First-principles data

* strontium zirconium palladium oxide Sr$_2$ZrPdO$_6$ (Fm$\bar{3}$m, no. 225): DFT (LDA) static ε$_r$ 28.8
* NaMgZnBO$_3$Br$_2$ (R3, no. 146): vdW-DF-cx average electron effective mass 0.42 mₑ
* potassium lithium cadmium sulfide KLiCdS$_2$ (I$\bar{4}$m2, no. 119): r2SCAN+rVV10 average electron effective mass 0.27 mₑ
* iron silicide Fe$_3$Si$_4$ (I4/mmm, no. 139): DFT-PBEsol density of states within about 0.2 eV of the Fermi energy 0.316 states/eV per atom, spin polarization ratio near the Fermi energy 70.44 %, modulus of rigidity (Hill average) 78.97 GPa, VRH Young's modulus 211.8 GPa, elastic modulus C$_{11}$ 323.8 GPa, elastic modulus C$_{12}$ 200.6 GPa